According to r²SCAN, Rb4KCu3F12 in I4/mmm has an average Bader volume of Rb of 23.7 Å3, an average Bader volume of K of 15.8 Å3, an average Bader volume of Cu of 8.5 Å3 and an average Bader volume of F of 14.0 Å3. According to r2SCAN+U, CaFeO2I in C2/m, monoclinic has an electron effective mass along [100] of 16 mₑ and a me* along b of 20 mₑ. According to r²SCAN, MoPt14Cu in P4/mmm, tetragonal has a density of states at the Fermi level with spin-orbit coupling of 1.10 per eV per atom. According to r²SCAN, NaV2O6H in C2/c, monoclinic has a hull distance of 56 meV/atom, a cohesive energy of 5.21 eV atom⁻¹ and a ρ of 2.63 g/cc. According to r²SCAN, Pd3Au3In in R-3m has a plasma frequency of 4.49 eV, a Fermi-surface rms average of vF of 7.12 ×10⁵ m/s, a ρ·λ of 18.4 ×10⁻¹⁶ Ω m², a lowest Drude plasma frequency of 3.85 eV, a largest principal value of ωp of 4.78 eV and a resistivity × MFP along the best axis of 16.4 ×10⁻¹⁶ Ω m². At the HSE level, SmH2I in R-3m, rhombohedral (remark: 4f levels left out) shows a calculated smallest valence-to-conduction band separation at the same k-point of 2.64 eV, a calculated band gap in the presence of spin-orbit coupling of 2.30 eV and a calculated min. direct gap (incl. SOC) of 2.58 eV. According to r2SCAN+U, Cu3MnO6 in P21/c has a cell volume per atom of 9.6 Å³/atom. According to r²SCAN, Er2Al in Pnma, orthorhombic has an Er 5d projected DOS at the Fermi level (states/eV per Er atom) of 0.81 and an Al 3p projected DOS at the Fermi level (states/eV per Al atom) of 0.32.